DFT results

At the r2SCAN+rVV10 level, Ni3CoO4 [Cmmm, No. 65] (uniaxial strain ∥ [001]: +3%, transverse dimensions constant) shows a magnetic moment of 1.1 μB per atom.
At the PBE level, Al2NiCo [Imm2, No. 44] shows a magnetic moment of 0.1 μB per atom.
At the r²SCAN level, Cu5Co9 [P3m1, No. 156] shows a magnetic moment of 1.1 μB per atom.
At the PBE level, Cu3Pt2Co3 [P4mm, No. 99] shows a magnetic moment of 0.7 μB per atom.
At the vdW-DF level, InNiAuMn [F-43m, No. 216] shows a magnetic moment of 1.0 μB per atom.
According to PBE+U, La2Cr2SiO9 [C2/m] has a magnetic moment of 0.3 μB per atom.
At the PBE+U level, LiV3Mn2O8 [C2/m] shows a magnetic moment of 1.0 μB per atom.
According to PBE, VWO4 [I-4m2, No. 119] (initially of Imm2 symmetry) has a magnetic moment of 0.4 μB per atom.
At the r²SCAN level, Zn3B2VO8 [Pmc21] shows a magnetic moment of 0.1 μB per atom.
According to PBE, HFeSe2 [Pnnm] (+1% biaxial strain in the (001) plane) has a magnetic moment of 0.2 μB per atom.
At the PBEsol level, TaTiO4 [P-421m, No. 113] (biaxial ε_∥ = -0.75%, (001) plane) shows a magnetic moment of 0.1 μB per atom.
At the PBE+U+D3(BJ) level, Cu2CdSnO4 [P-3m1] shows a magnetic moment of 0.0 μB per atom.
According to AM05, TiCrSb2 [P-3m1] has a magnetic moment of 0.5 μB per atom.
According to PBEsol, MnFePdPt [Pmm2] (remark: not the ground state) has a magnetic moment of 1.8 μB per atom.
At the PBE+U level, K2CuMn3F12 [R-3m] shows a magnetic moment of 0.7 μB per atom.
At the r²SCAN level, Rb3Ni2F7 [I4/mmm] shows a magnetic moment of 0.0 μB per atom.
According to PBEsol, MnCoPrSi2 [I-4m2, No. 119] has a magnetic moment of 0.1 μB per atom.
At the PBEsol level, Fe6NbGe6 [P6/mmm, No. 191] shows a magnetic moment of 0.9 μB per atom.
According to PBEsol+U, CrF3 [R-3c] has a magnetic moment of 0.8 μB per atom.
At the SCAN level, Ni3Pt [Cmmm, No. 65] shows a magnetic moment of 0.7 μB per atom. Experiment gives Ni0.75Pt0.25 (alloy) a saturation moment per atom of 0.44 μB.
At the PBEsol level, Ni3Pd2PtCo2 [Pmm2, No. 25] (applied [001]–[100] shear of +3%) shows a magnetic moment of 0.9 μB per atom.
At the PBEsol level, Co7Mo3W3 [R3m, No. 160] (uniaxially strained by +2% along [0001]) shows a magnetic moment of 0.1 μB per atom.
According to LDA, NbFeSe4 [P-6m2, No. 187] has a magnetic moment of 0.2 μB per atom.
At the LDA+U level, TiWHf2O8 [Pm, No. 6] shows a magnetic moment of 0.0 μB per atom.